r²SCAN predicts that an O atom (bonded to 2 In and 2 Ga; 3.55 Å from the defect) at interstitial H (charge +1; as a hydroxyl; nearest metals In at 2.4 Å, In at 2.6 Å, In at 2.7 Å, In at 2.7 Å and Ga at 2.9 Å) in a-InGaO (In:Ga = 2:1) (remark: not checked against measurements; a learned potential made the glass; without the cell's charged background, about 0.2 eV higher per unit of positive charge; with the core hole its sign may differ) has an O 1s binding energy shift without final-state effects, relative to the O average in the defect-free film of 0.47 eV and an initial-state oxygen 1s core-electron binding energy minus that of the same atom without the defect of 0.10 eV.
LAK on r2SCAN geometries predicts that an O atom (bonded to 1 In and 2 Ga; 3.39 Å from the defect) at interstitial H (charge +1; as a hydroxyl; nearest metals Ga at 2.4 Å, In at 2.7 Å, In at 2.7 Å, Ga at 2.9 Å and Ga at 3.1 Å) in a-In–Ga–Zn–O with cation ratio In:Ga:Zn = 4:1:1 (remark: such values missed their lab check; a learned potential made the glass) has a ¹⁷O quadrupole coupling constant (C_Q) of 4.17 MHz.
r2SCAN with half a core hole gives an O atom (neighbours Zn at 1.91 Å (which has 4 O), Zn at 1.97 Å (4 O), In at 2.08 Å (5 O), In at 2.56 Å (6 O)) in amorphous InGaZnO4 (cooled at 3 K/ps) (defect-free, quenched sample 2, 1 eV broadening, energy scale calibrated to ZnO's measured peak) (remark: such values missed their lab check; a learned potential made the glass) an oxygen K-edge photoabsorption onset (defined by σ reaching 0.25 Mb) of 531.25 eV, a center of gravity of the O K-edge absorption from 528 to 548 eV of 538.83 eV, an E$_{peak}$ (O K-edge XAS, peak 1 of 3) of 534.7 eV, a photon energy of O K-edge absorption peak 2 of 3 of 538.2 eV and a photon energy at the 3rd of 3 O K-edge absorption maxima of 541.7 eV.
scalar-relativistic LDA gives an isolated pair of neutral Ge and Os atoms (lowest electronic state found, relative to the separate atoms) (remark: not checked against measurements; lacks spin-orbit coupling, which matters here) an interaction energy ΔE$_{int}$ at 1 Å of 177.2 eV, an interaction energy ΔE$_{int}$ at 1.1 Å of 109.6 eV, an interaction energy ΔE$_{int}$ at 1.2 Å of 67.89 eV, an interaction energy ΔE$_{int}$ at 1.3 Å of 41.69 eV, an interaction energy ΔE$_{int}$ at 1.4 Å of 24.55 eV and an interaction energy ΔE$_{int}$ at 1.5 Å of 13.12 eV.
B2GP-PLYP-D3(BJ)//ωB97X-D3(BJ) predicts that the vapor-phase elimination of atomic O from CrOF$_{2}$ to give CrF$_{2}$ (remark: not checked against measurements; spin-contaminated) has a bond dissociation energy at 0 K of 4.63 eV.
B3LYP-D4/C-PCM gives the second intermediate in the aqueous cleavage of the Si-O bond of SiF2-O in the ring SiF2O(SiH2O)3 (a cluster model of SiO2) by F⁻ (3 further explicit waters, etchant at 1 mol/L, associative path; at this point: adduct) a Si–O(leaving group) distance of 1.747 Å.
rev-vdW-DF2//r2SCAN+rVV10 predicts that the etch step *MoOF2 + *F → MoOF3(g) (the Mo is an adatom, and takes F from the terrace) on Mo(110) with 8.0×10¹⁴ F/cm² on its terrace (1.12 nm² surface cell) (remark: not checked against measurements; the open-shell product is less sure) has a reaction energy including product desorption of 3.57 eV.
ωB97X-D3(BJ) predicts that gaseous B(OiPr)2⁻ (singlet, anion of: diisopropoxoboron) has a zero-point vibrational energy (ZPVE) of 5.427 eV.
ωB97X-D3(BJ) predicts that gaseous InH2(NEt2)⁺ (doublet, cation of: (diethylamido)dihydridoindium) has a Hirshfeld charge on In of 0.64 e, a stockholder (Hirshfeld) charge on each H atom attached solely to the central In of -0.08 e, a sum of Hirshfeld atomic charges over the diethylamido ligand of 0.52 e, an In Hirshfeld spin population of 0.02, a spin population (Hirshfeld) of each terminal hydrogen attached to the central indium of 0.01 and a sum of Hirshfeld atomic spin populations over the diethylamido ligand of 0.97.
transition-state theory on PBE0-D3(BJ)//ωB97M-V predicts that the gas-phase reaction Mo(NtBu)2(OtBu)2 → Mo(NtBu)2(OH)(OtBu) + Me2C=CH2 (remark: not checked against measurements) has a log10 of the first-order rate coefficient at the high-pressure limit, in s⁻¹, at 200 °C of -10.3, a log10 of the first-order rate coefficient at the high-pressure limit, in s⁻¹, at 300 °C of -6.0 and a log10 of the first-order rate coefficient at the high-pressure limit, in s⁻¹, at 400 °C of -3.0.
a collision-limit estimate on CCSD(T)//PBE0-D3(BJ) gives the gas-phase reaction [Li(OtBu)]2 → 2 Li(OtBu) (remark: not checked against measurements) an upper limit of log10 k∞ (k∞ in s⁻¹) at 200 °C of -9.3, an upper limit of log10 k∞ (k∞ in s⁻¹) at 300 °C of -4.6 and an upper limit of log10 k∞ (k∞ in s⁻¹) at 400 °C of -1.3.
PBEsol + a Boltzmann size-effect model gives 3C-metallic silver (orientation-averaged, single crystal, diffuse surface scattering (p = 0)) (remark: not checked against measurements) a resistivity of a 5 nm wide square wire at 295 K of 18.0 μΩ·cm, a resistivity of a 10 nm wide square wire at 295 K of 9.83 μΩ·cm, a resistivity of a 20 nm wide square wire at 295 K of 5.71 μΩ·cm and a resistivity of a 50 nm wide square wire at 295 K of 3.20 μΩ·cm.